Calculated properties

O6 Sc2 Sr1 Ti1 in P-3m1 by r2SCAN (remark: doubtful) -> reciprocal of the direction-averaged inverse hole effective mass 1.605 m0
Bi1 F6 Li1 Zn1 in P3 by PBEsol -> reciprocal of the direction-averaged inverse hole effective mass 2.010 m0, modulus of rigidity (Hill average) 27.38 GPa, Hill-averaged Young's modulus 71.24 GPa, elastic stiffness constant C11 84.27 GPa, elastic stiffness constant C12 35.91 GPa
Mg1 Pb3 Se2 Te2 in R3m by PBEsol -> reciprocal of the direction-averaged inverse hole effective mass 0.145 m0, modulus of rigidity (Hill average) 25.38 GPa, Hill-averaged Young's modulus 65.19 GPa, elastic stiffness constant C11 80.33 GPa, elastic stiffness constant C12 31.73 GPa
Ge2 Sn1 Te6 in C2/c by GLLB-SC -> reciprocal of the direction-averaged inverse hole effective mass 0.360 m0
ZnHgS2 in P3m1 by PBEsol (remark: doubtful: the gap is so narrow that the bands may be inverted) -> reciprocal of the direction-averaged inverse hole effective mass 0.164 m0
Br5 Cs1 Mg1 Rb2 in Immm by mBEEF (remark: doubtful) -> reciprocal of the direction-averaged inverse hole effective mass 2.687 m0
Ag1 Li1 Pb1 S2 Se2 Sn1 in P1 by r2SCAN -> reciprocal of the direction-averaged inverse hole effective mass 0.773 m0, maximum zone-centre phonon frequency ω_max of the modelled cell 352.4 1/cm, excess enthalpy over a mechanical mixture of C2 Li2PbSnS2Se2 and C2 Ag2PbSnS2Se2 5.949 meV/atom
As1 P1 S3 in Pc by rVV10 -> reciprocal of the direction-averaged inverse hole effective mass 1.529 m0, modulus of rigidity (Hill average) 12.12 GPa, Hill-averaged Young's modulus 30.55 GPa, maximum zone-centre phonon frequency ω_max of the modelled cell 442.1 1/cm, excess enthalpy over a mechanical mixture of P21/c As2S3 and P21/c P2S3 -2.072 meV/atom, Poisson's ratio from the Hill-averaged bulk and shear moduli 0.261